Calculated properties

Formula  Method  Remark  Result
InAs/In0.25Al0.75As0.5Sb0.5 heterojunction grown on InP(001)  HSE06 + SOC  -  band offset CBM(In0.25Al0.75As0.5Sb0.5) − CBM(InAs) 1.14 eV; band offset VBM(InAs) − VBM(In0.25Al0.75As0.5Sb0.5) -0.0152 eV; calculated bandgap of InAs 0.319 eV; calculated bandgap of In0.25Al0.75As0.5Sb0.5 1.44 eV
In0.5Ga0.5As/AlAs0.375Sb0.625 on InP(001)  HSE06 + SOC  -  band offset CBM(AlAs0.375Sb0.625) − CBM(In0.5Ga0.5As) 0.878 eV; band offset VBM(In0.5Ga0.5As) − VBM(AlAs0.375Sb0.625) -0.116 eV; calculated bandgap of In0.5Ga0.5As 0.652 eV; calculated bandgap of AlAs0.375Sb0.625 1.41 eV
GaAs0.6875Sb0.3125/AlAs0.6875Sb0.3125 on AlAs(001)  HSE06 + SOC  -  band offset CBM(AlAs0.6875Sb0.3125) − CBM(GaAs0.6875Sb0.3125) -0.0175 eV; band offset VBM(GaAs0.6875Sb0.3125) − VBM(AlAs0.6875Sb0.3125) 0.440 eV; calculated bandgap of GaAs0.6875Sb0.3125 0.900 eV; calculated bandgap of AlAs0.6875Sb0.3125 1.32 eV
In0.25Al0.75As0.375P0.625/ZnSe heterojunction grown on GaAs(110)  HSE06 + SOC  this method failed a lab check: barrier for electrons  band offset CBM(ZnSe) − CBM(In0.25Al0.75As0.375P0.625) -0.0914 eV
In0.375Ga0.625As0.8125Sb0.1875/In0.1875Al0.0625Ga0.75As0.5Sb0.5 heterojunction grown on InP(001)  HSE06 + SOC  -  band offset CBM(In0.1875Al0.0625Ga0.75As0.5Sb0.5) − CBM(In0.375Ga0.625As0.8125Sb0.1875) 0.374 eV; band offset VBM(In0.375Ga0.625As0.8125Sb0.1875) − VBM(In0.1875Al0.0625Ga0.75As0.5Sb0.5) -0.225 eV; calculated bandgap of In0.375Ga0.625As0.8125Sb0.1875 0.505 eV; calculated bandgap of In0.1875Al0.0625Ga0.75As0.5Sb0.5 0.653 eV
AlxGa1−xN (x = 0.25)/InxGa1−xN (x = 0.25) heterojunction grown on GaN(10−10)  HSE06 + SOC  -  band offset CBM(In0.25Ga0.75N) − CBM(Al0.25Ga0.75N) -0.823 eV; calculated bandgap of Al0.25Ga0.75N 3.62 eV; calculated bandgap of In0.25Ga0.75N 2.43 eV
β-Al0.25In0.25Ga1.5O3/β-AlGaO3 heterojunction grown on β-Al0.5Ga1.5O3(−201)  a dielectric-dependent hybrid + SOC  -  band offset CBM(β-AlGaO3) − CBM(β-Al0.25In0.25Ga1.5O3) 0.753 eV; calculated bandgap of β-Al0.25In0.25Ga1.5O3 5.12 eV; calculated bandgap of β-AlGaO3 6.23 eV
In0.75Ga0.25As/In0.3125Al0.6875As on In0.25Al0.75As(110)  HSE06 + SOC  -  band offset CBM(In0.3125Al0.6875As) − CBM(In0.75Ga0.25As) 0.854 eV; band offset VBM(In0.75Ga0.25As) − VBM(In0.3125Al0.6875As) 0.527 eV; calculated bandgap of In0.75Ga0.25As 0.495 eV; calculated bandgap of In0.3125Al0.6875As 1.88 eV
ZnTe/MgS on ZnSe0.55Te0.45(110)  HSE06 + SOC  -  band offset CBM(MgS) − CBM(ZnTe) -0.329 eV; band offset VBM(ZnTe) − VBM(MgS) 2.57 eV; calculated bandgap of ZnTe 1.81 eV; calculated bandgap of MgS 4.05 eV
In0.1875Ga0.8125Sb/In0.0625Al0.5Ga0.4375As0.0625Sb0.9375 on GaSb(001)  HSE06 + SOC  -  band offset CBM(In0.0625Al0.5Ga0.4375As0.0625Sb0.9375) − CBM(In0.1875Ga0.8125Sb) 0.465 eV; band offset VBM(In0.1875Ga0.8125Sb) − VBM(In0.0625Al0.5Ga0.4375As0.0625Sb0.9375) 0.294 eV; calculated bandgap of In0.1875Ga0.8125Sb 0.425 eV; calculated bandgap of In0.0625Al0.5Ga0.4375As0.0625Sb0.9375 1.18 eV
In0.375Ga0.625As0.8125P0.1875/In0.4375Al0.375Ga0.1875P heterojunction grown on GaAs(001)  HSE06 + SOC  -  band offset CBM(In0.4375Al0.375Ga0.1875P) − CBM(In0.375Ga0.625As0.8125P0.1875) 0.379 eV; band offset VBM(In0.375Ga0.625As0.8125P0.1875) − VBM(In0.4375Al0.375Ga0.1875P) 0.735 eV; calculated bandgap of In0.375Ga0.625As0.8125P0.1875 1.04 eV; calculated bandgap of In0.4375Al0.375Ga0.1875P 2.15 eV
In0.3125Ga0.6875As0.5625Sb0.4375/AlxGa1−xAs (x = 0.9375) heterojunction grown on In0.25Al0.75As(001)  HSE06 + SOC  -  band offset CBM(Al0.9375Ga0.0625As) − CBM(In0.3125Ga0.6875As0.5625Sb0.4375) 0.241 eV; band offset VBM(In0.3125Ga0.6875As0.5625Sb0.4375) − VBM(Al0.9375Ga0.0625As) 1.11 eV; calculated bandgap of In0.3125Ga0.6875As0.5625Sb0.4375 0.466 eV; calculated bandgap of Al0.9375Ga0.0625As 1.82 eV
InxGa1−xAs (x = 0.5)/In0.8125Ga0.1875As0.1875P0.8125 heterojunction grown on In0.375Ga0.625As(001)  HSE06 + SOC  -  band offset CBM(In0.8125Ga0.1875As0.1875P0.8125) − CBM(In0.5Ga0.5As) 0.211 eV; band offset VBM(In0.5Ga0.5As) − VBM(In0.8125Ga0.1875As0.1875P0.8125) 0.363 eV; calculated bandgap of In0.5Ga0.5As 0.708 eV; calculated bandgap of In0.8125Ga0.1875As0.1875P0.8125 1.28 eV
InxGa1−xAs (x = 0.6875)/In0.4375Al0.5625As0.5625P0.4375 heterojunction grown on In0.25Ga0.75As(001)  HSE06 + SOC  -  band offset CBM(In0.4375Al0.5625As0.5625P0.4375) − CBM(In0.6875Ga0.3125As) 0.836 eV; band offset VBM(In0.6875Ga0.3125As) − VBM(In0.4375Al0.5625As0.5625P0.4375) 0.642 eV; calculated bandgap of In0.6875Ga0.3125As 0.505 eV; calculated bandgap of In0.4375Al0.5625As0.5625P0.4375 1.98 eV
PbTiO3/NaTaxSb1−xO3 (x = 0.5) heterojunction grown on LaAl0.75Ga0.25O3(001)  a dielectric-dependent hybrid + SOC  this method failed a lab check: barrier for electrons  band offset CBM(NaTa0.5Sb0.5O3) − CBM(PbTiO3) 1.17 eV
Zn0.375Cd0.625Se/MgS0.5Se0.5 on InP(001)  HSE06 + SOC  -  band offset CBM(MgS0.5Se0.5) − CBM(Zn0.375Cd0.625Se) 1.14 eV; band offset VBM(Zn0.375Cd0.625Se) − VBM(MgS0.5Se0.5) 1.03 eV; calculated bandgap of Zn0.375Cd0.625Se 1.62 eV; calculated bandgap of MgS0.5Se0.5 3.79 eV